Simulation summary

Au5In (P4/mmm), Ag substituting for Au (next to 9 Au and 1 In), 1 in 20 / GGA-PBEsol / energy of substitution -0.08 eV
Ag2In2SiS6 (Cc), Al_Si center, 1 out of 4 / r²SCAN / energy of substitution 0.20 eV
Y2IrRh (Fm-3m), Ag_Ir center, 1 out of 8 / GGA-PBEsol / energy of substitution 0.92 eV
chalcopyrite cadmium germanium phosphide (I-42d), Nb_Ge center, 1 out of 8 / r²SCAN / energy of substitution 0.05 eV